DFT results

At the r²SCAN level, CsAuSn2 intermetallic in Fd-3m shows a net spin moment of 0.00 μ_B/atom.

According to r²SCAN+rVV10, HfGeAs2 in P2_1/m has a net spin moment of 0.00 μ_B/atom.

At the r²SCAN level, W3Al intermetallic in Pm-3n shows a net spin moment of 0.00 μ_B/atom.

At the r²SCAN level, cobalt tungsten nitride (Co3WN5) in P3m1 shows a net spin moment of 0.00 μ_B/atom.

According to r²SCAN+rVV10, palladium sulfide (Pd2S) in I-42d has a net spin moment of 0.00 μ_B/atom.

At the r²SCAN+rVV10 level, molybdenum phosphide (Mo5P3) in Pnma shows a net spin moment of 0.00 μ_B/atom.

According to r²SCAN+rVV10, copper palladium telluride (Cu2Pd3Te4) in P1 has a net spin moment of 0.00 μ_B/atom.

According to r²SCAN, gallium hafnium nitride (GaHfN2) in P3m1 has a net spin moment of 0.00 μ_B/atom.

According to r²SCAN+rVV10, hafnium tin tungsten selenide (HfSnWSe6) in P1 has a net spin moment of 0.00 μ_B/atom.

According to r²SCANh, titanium tantalum nitride (TiTaN3) in Ibca has a net spin moment of 0.00 μ_B/atom.

At the r²SCAN level, Be2InSi2N5 in Pna2_1 shows a net spin moment of 0.00 μ_B/atom.

At the r²SCAN level, barium osmium carbide (Ba2OsC2) in Cmc2_1 shows a net spin moment of 0.00 μ_B/atom.

According to r²SCAN, Ni2Pd3 intermetallic in P4/mmm has a net spin moment of 0.50 μ_B/atom.

At the r²SCAN+U+rVV10 level, nickel tungsten oxide (NiW2O7) in P1 (remark: the magnetic order is undecided) shows a net spin moment of 0.00 μ_B/atom.

At the r²SCAN+rVV10 level, tin molybdenum oxide (SnMo2O5) in P-1 shows a net spin moment of 0.00 μ_B/atom.

According to r²SCAN, Y4InN5 in P2/m has a net spin moment of 0.00 μ_B/atom.